With B2GP-PLYP-D3(BJ)//ωB97X-D3(BJ), we obtain for the gas-phase dissociation Ru(acac)2(cod) → Ru(acac)(cod) + acac (acac: acetylacetonato, cod: 1,5-cyclooctadiene) (remark: not checked against measurements) a bond dissociation energy at 0 K of 3.02 eV.
With RPBE//rev-vdW-DF2, we obtain for the reaction H2* + I* → HI* + H* on Sc/Si-terminated ScSi(010) (axes c < a < b) (remark: not checked against measurements) a reaction energy (each species adsorbed separately) of 1.92 eV.
Calculations on F on O's site in amorphous In-Ga-Zn oxide (In:Ga:Zn = 1:4:1) (at an O site originally bonded to Ga at 1.82 Å, Zn at 1.96 Å, In at 2.08 Å) with DD-PBE0 (remark: a learned potential made the glass; not checked against measurements; one site in one model) yield a Fermi level, counted upwards from the conduction band minimum, at which the ion takes two electrons and parts into a neutral O vacancy and a distant ion (charge +1) of -0.48 eV.
With RPBE on rescaled r2SCAN geometries, we obtain for He bound to the Pd vacancy in dipalladium silicide (Pd2Si) in P-62m, No. 189 (most stable Pd vacancy site, He with 5 Si and 12 Pd neighbors) (remark: not checked against measurements) a binding energy of interstitial He to the vacancy (positive if they attract, without zero-point energy) of 1.29 eV and a binding energy of interstitial He to the vacancy (positive if they attract, with zero-point energy from r2SCAN) of 1.29 eV.
Calculations on Rh(PF3)(ads) on (Al,Rh)-terminated RhAl(110) with P preadsorbed at 7.9 nm⁻² (periodic surface cell of 1.01 square nanometres) with optB88-vdW//rev-vdW-DF2 (remark: the same calculation in rev-vdW-DF2 missed its lab check on clean surfaces; the surface itself rearranges; the layer rearranges into a lower form than its reference; the search may have missed a lower arrangement of the layer) yield a formation energy (against Rh(s), HF(g), PH3(g) and H2(g)) of -2.74 eV and a change in adsorption energy from the clean surface (positive if weaker) of -0.35 eV.
With r2SCAN, we obtain for ZnO (P63mc) with Nb on 1.39% of the Zn sites (5.9×10²⁰ cm⁻³) (periodic array of neutral dopants, at the undoped r2SCAN lattice, site symmetry m, no spin-orbit coupling) (remark: not checked against measurements; another form is close in energy, and other methods may prefer it) a mean energy of the third-lowest majority-spin Nb d level in the conduction band (above the valence band edge) of 2.77 eV, a bottom of the third-lowest majority-spin Nb d level in the conduction band (above the valence band edge) of 2.76 eV, a top of the third-lowest majority-spin Nb d level in the conduction band (above the valence band edge) of 2.83 eV, a filling of the third-lowest majority-spin Nb d level in the conduction band of 0.0 % and a share on Nb of the third-lowest majority-spin Nb d level in the conduction band of 71 %.
Calculations on an O interstitial near the Al2O3/GaN(0001) interface (0.0 Å into the GaN from interface 2, the N face, (000-1), of GaN against Al2O3, bonded to 3 Ga at charge +2, bonded to 3 Al at charge -2) with r2SCAN (remark: one site in one model; shallow levels aren't counted; includes a wider rearrangement of the stack; the defect moves or rebonds away from this site; its depth differs with its charge) yield a stable charge with the Fermi level at the VBM of GaN of 2 e and a stable charge with the Fermi level at the CBM of GaN of -2 e.
Calculations on the reaction SiH4* → SiH3* + H* on Mo(110) precovered with 2.7 N(CH3)2 per nm² (1.12 nm² cell) with RPBE//rev-vdW-DF2 (remark: not checked against measurements; an adsorbed state may be short-lived; it may split as it lands) yield a reaction energy (each species adsorbed separately) of -0.40 eV.
Calculations on the gas-phase dissociative electron attachment e⁻ + GaBr3(NCMe) → GaBr2(NCMe)⁻ (as loosely held pieces) + Br (NCMe: acetonitrile) with CCSD(T)//ωB97X-D3(BJ) (remark: not checked against measurements) yield a thermochemical threshold energy at 0 K of 0.68 eV.
Calculations on vacancy-compensated Zn-doped Pca2₁ ZrO2, Zn on 3.12% of cation sites and vacancies on 1.56% of O sites ((111) film under +2% biaxial strain, one quasirandom Zr31ZnO63 supercell, lowest of the unconstrained polarization-reversal paths found, 32 f.u. reversed) with r2SCAN (remark: not checked against measurements) yield a switching barrier of 10.3 meV per formula unit.
Calculations on a Li_Ga-Sn_Ga pair in gallium(III) nitride (GaN) (charge -1, atom: N with 2 Ga at 1.90 Å, 1 Sn at 1.99 Å and 1 Li at 2.05 Å, 2.0 Å from the defect) with PBEsol ΔSCF on r2SCAN geometries (remark: such values missed their lab check) yield a core-level N 1s binding-energy shift (relative to the perfect crystal) of -0.88 eV.
Calculations on Ru_Si in trinickel silicide (Ni3Si) in Pm-3m, No. 221 with RPBE on r2SCAN geometries (remark: not checked against measurements) yield a solution energy (against bulk Ru and bulk Si) of 2.99 eV.
With HSE06 ΔSCF on r2SCAN+rVV10 geometries, we obtain for an F atom (in F4S, which has no bond to the surface; bonded to S; F-S 1.55 Å; one of 2 alike) of reacted SF6 (split into F4S (with no bond to the surface) and 2 × F (on Si)) on Si(100)-(2×1):F with F–Si–Si–F dimers (adsorbate coverage of 0.85 per nm²) (remark: not checked against measurements; other products may be lower; less sure, as electrons probably drifted into a level that the hole pulls down) a core-level F 1s binding-energy shift (relative to F bonded to S in gaseous SF6) of -0.56 eV.
With r2SCAN+rVV10, we obtain for an MFM capacitor at V = 0 (film: Pca21 Hf0.5Zr0.5O2 (001), both electrodes: RuO2 (100) with O termination) (8 cation planes thick, ordered alloy, rutile RuO2 strained to fit the film, abrupt single-domain model, polarization counted from cubic fluorite, with 1/2 O removed and 1/2 N added for each outermost cation at its top interface, polarized toward the top interface) (remark: not checked against measurements; an electrode reconstructed; the film became distorted at an interface; sensitive to spin in the reference capacitor; the reference film became distorted at an interface) a shift of the top interface's electron barrier from the stoichiometric interface's of -0.21 eV.
Calculations on Co on B's site in Al7BN8 in Cm (an ordered alloy) with HSE06 (remark: less sure for a partly filled d or f shell; the host's gap may be too narrow; this method missed its lab check) yield a transition level above valence band (+1/0) of 0.21 eV, a transition level below conduction band (+1/0) of 4.83 eV, a transition level above valence band (0/-1) of 1.59 eV and a transition level below conduction band (0/-1) of 3.46 eV.
Calculations on the Si–O bond-breaking step in the wet etching of SiO2 (modeled by the Si(OSiH3)(OH)F-OSiH3 cluster) by aqueous HF with H3PO4 (explicit solvation by 3 extra waters, 1 molar etchant in preassociated form, associative channel) with LC-ωPBE-D3(BJ)/SMD//B3LYP-D4 (remark: this method missed its lab check; the change with temperature is unreliable) yield a log10 of the Eyring rate per bond in s⁻¹ (80 °C, 1 mol/L of preassociated etchant) of 5.3 and a log10 of the Eyring rate per bond in s⁻¹ (160 °C, 1 mol/L of preassociated etchant) of 4.9.
Calculations on gaseous NiMe2(cod) (name: (1,5-cyclooctadiene)dimethylnickel) with ωB97M-V//ωB97X-D3(BJ) (remark: not checked against measurements) yield an adiabatic ionization energy (the cation is rearranged) of 4.98 eV and an anion vertical detachment energy of 2.00 eV.
Calculations on diffusion of the pair of substitutional Zr and a vacancy on Ru sites in bulk CsCl-type RuAl with PBEsol (remark: not checked against measurements) yield a migration barrier of 2.54 eV.
With rev-vdW-DF2, we obtain for CH3OH on CO/Ir(111) at a precoverage of 3.9 CO/nm² (periodic surface cell of 1.03 square nanometres) (remark: this method missed its lab check on clean surfaces) an adsorption energy (negative if bound) of -0.58 eV and a change in adsorption energy from the clean surface (positive if weaker) of 0.12 eV.
Calculations on a V_Sc-H_i pair in cubic scandium(III) oxide in Ia-3, No. 206 (charge 0, C1 symmetry, atom: the defect's H, with 1 O as neighbours) with r2SCAN yield a single-atom (Einstein) wavenumber (stiffest axis, with all other atoms held) of 3351 cm-1, a single-atom (Einstein) wavenumber (middle axis, with all other atoms held) of 868 cm-1 and a single-atom (Einstein) wavenumber (softest axis, with all other atoms held) of 667 cm-1.
Calculations on a C atom (bonded to 1 H at 1.11 Å and 3 Si at 1.93 to 1.94 Å; bonded to the added H; 3.9 Å into the 4H-SiC from the interface at the Si face (0001) of 4H-SiC) at interstitial H (charge +1; 4.6 Å into the 4H-SiC from the interface at the Si face (0001) of 4H-SiC) in a stack of Al2O3 on 4H-SiC(0001) with PBEsol ΔSCF on HSE06 geometries (remark: atoms' shifts narrowly missed their lab check; one small model of the interface) yield a core-level C 1s binding-energy shift (relative to the same atom without the defect) of 1.37 eV, an initial-state part of the C 1s shift (relative to the same atom without the defect) of 1.38 eV and a final-state (screening) part of the C 1s shift (relative to the same atom without the defect) of -0.01 eV.
Calculations on the recoil ejection of Cl from the surface of reconstructed OH-terminated amorphous SiO2 surface with 2.8 HCl/nm² added (kick along the outward normal to the Cl atom, which has no covalent bonds to the surface and lies 0.25 Å below the highest atom, 1.45 nm² cell at 0 K, one trajectory after a recoil of 1.915 eV) with r2SCAN molecular dynamics (remark: may be off, as the trajectory didn't conserve energy well; a learned potential made the glass) yield an angle of its flight from the normal (as the HCl comes clear) of 53 degrees, a kinetic energy of its lateral motion (as the HCl comes clear) of 0.20 eV, a kinetic energy of its rotation and vibration (as the HCl comes clear) of 0.02 eV, a kinetic energy of the slab (as the HCl comes clear) of 0.34 eV and a largest displacement in the slab (as the HCl comes clear) of 2.31 Å.
Calculations on a La_Hf-H_i pair in o-hafnium dioxide in Pca21, No. 29 (most favourable atomic arrangement for each defect charge) with DD-r2SCAN (remark: not checked against measurements) yield a relaxation volume (charge 0) of 14.9 Å³, a slope of the formation energy with tensile biaxial strain in the (001) plane (charge 0) of -311 meV/% and a slope of the formation energy with tensile strain under uniaxial stress along [100] (charge 0) of -93 meV/%.
Calculations on polar orthorhombic (Pca21) HfO2 with Nd on 6.25% of the cation sites and compensating vacancies on 1.56% of the O sites ((111) film at +2% biaxial strain, one quasi-random Hf30Nd2O63 cell, uniform polarization reversal through the tetragonal structure) with PBEsol (remark: not checked against measurements; the tetragonal structure is no minimum here, so the path may pass by others) yield a switching barrier of 54.2 meV per formula unit, an energy of the reversed state relative to the start, with the dopants left in place of 24.6 meV per formula unit and a spontaneous polarization (half the charge switched along c) of 43.6 μC/cm².
Calculations on the band of the antisymmetric deformation of CH3 bonded to C (4 modes per cell) at the reacting site after the step Ru(dmbd)(CO)3 → Ru(dmbd)(CO)2* + CO* (dmbd = 2,3-dimethylbutadiene) on pristine W(110) slab (slab model with a cell area of 1.1 nm²) with r2SCAN+rVV10 (remark: the product may have lower forms) yield a share of the named motion in the band of 67 %.
Calculations on the band of the rock of CH3 bonded to three Ru (the higher in wavenumber of 2 such; one mode per cell) at the reacting site after the step AlMe2(OiPr) → AlMe(OiPr)* + Me* on bare Ru(0001) (1.0 nm² cell) with r2SCAN+rVV10 (remark: such values missed their lab check in r2SCAN+rVV10; the product may have lower forms) yield a harmonic wavenumber of 508 cm-1 and a harmonic wavenumber with D in place of H of 379 cm-1.
Calculations on a single Ru adatom on the Ta(110) surface whose outermost layer is one-quarter Ge with RPBE (remark: not checked against measurements; a lower route may have been missed; the clean slab's structure differs between functionals; the added element's arrangement is assumed) yield a barrier for exchange with a surface atom of 0.426 eV.
With PBEsol on HSE06 geometries, we obtain for a Hf_Al-V_O pair in α-aluminium oxide in R-3c, No. 167 (charge -2, spin 1/2, about C1 symmetry, nucleus: O with 4 Al at 1.86 to 2.03 Å, 3.39 Å from the atom with the most spin) an isotropic ¹⁷O hyperfine coupling a of -48.5 MHz, an axial ¹⁷O hyperfine coupling b (A∥ = a + 2b) of -4.82 MHz, a quadrupole coupling eQVzz/h of ¹⁷O of 1.82 MHz and a net spin on the atom (in its Voronoi cell) of 0.040 electrons.
With ωB97M-V/SMD//B3LYP-D4 with no outer waters, we obtain for the monocation [Co(C3H4N2)2(OH)(H2O)2]⁺ in water solution (trigonal bipyramidal, quartet, ligand bound by 2 ring N, protonated at ring N ×2; ligand, in any protonation state: imidazole) an intrinsic atomic orbital charge on Co of 1.35 e, a mean intrinsic atomic orbital charge per imidazole ligand of 0.14 e, an intrinsic atomic orbital charge on the hydroxide ligand of -0.77 e, a mean intrinsic atomic orbital charge per water ligand of 0.07 e, an intrinsic atomic orbital charge on the most positive H of 0.430 e and a spin population on Co of 2.74.
With G0W0@ωB97X-D3(BJ)//ωB97X-D3(BJ), we obtain for gaseous SbCl3(PH3) (name: trichloro(phosphine)antimony) a binding energy of occupied level 1 (counted from the highest, with levels of like energy grouped) of 10.0 eV.
With r2SCAN with HSE06 band edges, we obtain for P_N in anosovite-type tritantalum pentanitride (8f Wyckoff site, 4 Ta neighbours, mean distance 2.12 Å) (remark: a charge may not be stable) a transition level above valence band (+2/0) of 1.79 eV and a transition level below conduction band (+2/0) of 0.48 eV.
With ωB97M-V/SMD//B3LYP-D4, we obtain for the aqueous cleavage of the Si-O bond of Si(NH2)3-OSiH3 (a cluster model of silicon oxynitride) by water (helped by NH3) (3 further explicit waters, etchant at 1 mol/L, associative path) (remark: this method missed its lab check; probably overstates the barrier, as another protonated group would leave first) a Gibbs energy barrier at 25 °C (largest rise from the reactants or any minimum reached first, even off the path) of 73.6 kJ/mol, a log10 of the Eyring rate per bond in s⁻¹ (25 °C, 1 mol/L of etchant) of -0.1 and a log10 of the second-order Eyring rate constant per bond in L mol⁻¹ s⁻¹ (25 °C, dilute limit) of 1.9.